Simulation summary

Compound	Space group	System	Theory	Result
RuZn2Ga	P21/m	99Ru Mössbauer spectrum	r²SCAN	Ru Mössbauer shift δ (w.r.t. Ru metal) -0.58 mm/s; nuclear quadrupole coupling constant of ruthenium 0.08 mm/s; principal EFG component Vzz at the Ru site 1.04 ×10²¹ V/m²; EFG asymmetry (Ru) 0.28
RuRh3Zn2	P4/mmm	99Ru Mössbauer spectrum	r²SCAN	Ru Mössbauer shift δ (w.r.t. Ru metal) -0.06 mm/s; nuclear quadrupole coupling constant of ruthenium -0.30 mm/s; principal EFG component Vzz at the Ru site -3.91 ×10²¹ V/m²; EFG asymmetry (Ru) 0.00
Y4RuGa12	Im-3m	99Ru Mössbauer spectrum	r²SCAN	Ru Mössbauer shift δ (w.r.t. Ru metal) -0.49 mm/s; nuclear quadrupole coupling constant of ruthenium 0.00 mm/s
ScTaRu2	P4/mmm	99Ru Mössbauer spectrum	r²SCAN	Ru Mössbauer shift δ (w.r.t. Ru metal) -0.06 mm/s; nuclear quadrupole coupling constant of ruthenium 0.12 mm/s; principal EFG component Vzz at the Ru site 1.57 ×10²¹ V/m²; EFG asymmetry (Ru) 0.35
K2RuBr6	C2/m	99Ru Mössbauer spectrum	r²SCAN+rVV10	Ru Mössbauer shift δ (w.r.t. Ru metal) -0.47 mm/s; nuclear quadrupole coupling constant of ruthenium 1.51 mm/s; principal EFG component Vzz at the Ru site 19.5 ×10²¹ V/m²; EFG asymmetry (Ru) 0.23
Li2MgRuO4	P2/m	99Ru Mössbauer spectrum	r²SCAN	Ru Mössbauer shift δ (w.r.t. Ru metal) -0.25 mm/s; nuclear quadrupole coupling constant of ruthenium 0.78 mm/s; principal EFG component Vzz at the Ru site 10.1 ×10²¹ V/m²; EFG asymmetry (Ru) 0.13
Ca3RuN3	P63/m	99Ru Mössbauer spectrum	r²SCAN	Ru Mössbauer shift δ (w.r.t. Ru metal) 0.34 mm/s; nuclear quadrupole coupling constant of ruthenium 0.31 mm/s; principal EFG component Vzz at the Ru site 3.97 ×10²¹ V/m²; EFG asymmetry (Ru) 0.40
CaLa2Ru	C2/m	99Ru Mössbauer spectrum	r²SCAN	Ru Mössbauer shift δ (w.r.t. Ru metal) 0.13 mm/s; nuclear quadrupole coupling constant of ruthenium -1.13 mm/s; principal EFG component Vzz at the Ru site -14.6 ×10²¹ V/m²; EFG asymmetry (Ru) 0.24